DFT results

At the HSE12s level, Cu4CsS3 (P4/mmm, No. 123) shows an electronic DOS in a window of about ±0.4 eV centered on the Fermi energy of 0.370 states/eV per atom. According to DFT-PBEsol, a neutral Pt vacancy (V_Pt) (site 3 of 4) in In2Pt9Mo (P4/mmm, No. 123) (24-atom supercell) has an electronic DOS in a window of about ±0.4 eV centered on the Fermi energy of 0.636 states/eV per atom.